We ran GGA-PBEsol on Y diffusion in bulk Rh (remark: the same calculation in r2SCAN missed its lab check) and found that its energy penalty for substitutional occupancy by Y relative to its most stable state there is 0.00 eV and its energy of the Y_Rh–v_Rh pair above the most favourable Y configuration there is 1.53 eV.